Calculations on the Ba(Si) defect in zincblende Ge0.5Si0.5 with r2SCAN with HSE06 band edges (remark: not converged with the cell's size) yield a (0/-1) thermodynamic transition level above the valence band edge of 0.75 eV and a (0/-1) thermodynamic transition level below the conduction band edge of 0.34 eV.
With HISS, we obtain for the Au(Si)-H(i) associate in Si (net spin 1 μB at charge +1 and 2 μB at charge 0) (remark: the spin is unsure; this method missed its lab check) a (+1/0) thermodynamic transition level above the valence band edge of 0.30 eV and a (+1/0) thermodynamic transition level below the conduction band edge of 1.12 eV.
Calculations on an additional ruthenium atom in an amorphous SiBCN matrix containing 8% hydrogen (mean over cells' lowest sites) with PBEsol on r2SCAN geometries (remark: not checked against measurements; the glass is a bond-switching model; the guest binds to a flaw of the glass in some cells; this method may prefer other sites) yield a (0/-1) thermodynamic transition level above the valence band edge of 1.95 eV.
Calculations on Ta on B's site in free-standing monolayer h-BN with rev-vdW-DF2 (remark: such values missed their lab check) yield a (+2/+1) thermodynamic transition level above the valence band edge of -1.70 eV, an ε(+2/+1) − E_vac of -7.68 eV, a (+1/0) thermodynamic transition level above the valence band edge of 1.79 eV and an ε(+1/0) − E_vac of -4.19 eV.
With r2SCAN with HSE06 band edges, we obtain for the C(i) defect in alpha-Al2O3 (R-3c) (remark: a lower state may be missing; the host's gap may be too narrow) a (+2/0) thermodynamic transition level above the valence band edge of 4.56 eV, a (+2/0) thermodynamic transition level below the conduction band edge of 3.55 eV, a (0/-1) thermodynamic transition level above the valence band edge of 4.88 eV, a (0/-1) thermodynamic transition level below the conduction band edge of 3.23 eV, a (-1/-2) thermodynamic transition level above the valence band edge of 5.61 eV and a (-1/-2) thermodynamic transition level below the conduction band edge of 2.50 eV.
Calculations on Zn on Al's site in wurtzite AlN (P63mc) (in its lowest form at each charge) with HSE (remark: not checked against measurements) yield a (+1/0) thermodynamic transition level above the valence band edge of 0.13 eV, a ∂(ε(+1/0) − E_VBM)/∂P of -3 meV/GPa and a rate of change with pressure of E_C − E_T for the (+1/0) level of 47 meV/GPa.
With r2SCAN with HSE06 band edges + a polaron self-interaction correction, we obtain for Hf on Ga's site in GaAl7N8 (Cm) (an ordered alloy) (remark: spin-orbit coupling matters here, and is left out; less sure for a partly filled d or f shell; the host's gap may be too narrow; this method missed its lab check) a (+1/0) thermodynamic transition level above the valence band edge of 4.58 eV and a (+1/0) thermodynamic transition level below the conduction band edge of 0.65 eV.
With HSE, we obtain for the Vac(Ge) defect in Ge (in its lowest form at each charge) (remark: the spin is unsure) a (-1/-2) thermodynamic transition level above the valence band edge of 0.44 eV, a ∂(ε(-1/-2) − E_VBM)/∂P of -14 meV/GPa and a rate of change with pressure of E_C − E_T for the (-1/-2) level of 65 meV/GPa.
Calculations on the Y(Si) defect in α-quartz SiO2 (in its lowest form at each charge) with HSE (remark: not checked against measurements) yield a (0/-1) thermodynamic transition level above the valence band edge of 1.49 eV, a ∂(ε(0/-1) − E_VBM)/∂P of 70 meV/GPa and a rate of change with pressure of E_C − E_T for the (0/-1) level of 35 meV/GPa.
With rev-vdW-DF2, we obtain for W-substitutional Au in freestanding ML 2H-WS2 (remark: such values missed their lab check) a (+1/0) thermodynamic transition level above the valence band edge of 0.35 eV, a (+1/0) thermodynamic transition level below the conduction band edge of 1.52 eV, an ε(+1/0) − E_vac of -5.58 eV, a (0/-1) thermodynamic transition level above the valence band edge of 1.22 eV, a (0/-1) thermodynamic transition level below the conduction band edge of 0.64 eV and an ε(0/-1) − E_vac of -4.71 eV.
With DD-RSH-CAM, we obtain for the Ir(Hf) defect in m-HfO2 (remark: spin-orbit coupling matters here, and is left out; less sure for a partly filled d or f shell) a (-1/-3) thermodynamic transition level above the valence band edge of 5.15 eV and a (-1/-3) thermodynamic transition level below the conduction band edge of 1.63 eV.
Calculations on the P(B) defect in zincblende BAs with r2SCAN with HSE06 band edges yield a (+2/+1) thermodynamic transition level above the valence band edge of 0.90 eV, a (+2/+1) thermodynamic transition level below the conduction band edge of 0.93 eV, a (+1/0) thermodynamic transition level above the valence band edge of 1.36 eV and a (+1/0) thermodynamic transition level below the conduction band edge of 0.47 eV.
Calculations on the Ge(Sb) defect in alpha-Sb2Te3 with HSE06 + a hydrogenic model with r2SCAN's band mass (remark: an unsure finite-size correction; spin-orbit coupling matters here, and is left out; this method missed its lab check) yield a (0/-1) thermodynamic transition level above the valence band edge of 0.00 eV and a (0/-1) thermodynamic transition level below the conduction band edge of 0.43 eV.
Calculations on the B(Al) defect in α-AlF3 (R-3c) with r2SCAN with HSE06 band edges (remark: the host's gap may be too narrow) yield a (0/-1) thermodynamic transition level above the valence band edge of 9.32 eV and a (0/-1) thermodynamic transition level below the conduction band edge of 1.20 eV.
Calculations on Mo-substitutional Pt in freestanding ML 2H-MoSe2 with rev-vdW-DF2 (remark: such values missed their lab check) yield a (+2/+1) thermodynamic transition level above the valence band edge of -0.65 eV, a (+2/+1) thermodynamic transition level below the conduction band edge of 2.14 eV, an ε(+2/+1) − E_vac of -6.18 eV, a (+1/0) thermodynamic transition level above the valence band edge of 0.24 eV, a (+1/0) thermodynamic transition level below the conduction band edge of 1.25 eV and an ε(+1/0) − E_vac of -5.29 eV.
With HSE, we obtain for vanadium on W's site in free-standing monolayer WSe2 (2H) under 2% biaxial tension (remark: depends on the cell's size; such values missed their lab check) a (+1/0) thermodynamic transition level above the valence band edge of -0.09 eV, a (+1/0) thermodynamic transition level below the conduction band edge of 1.88 eV and an ε(+1/0) − E_vac of -5.65 eV.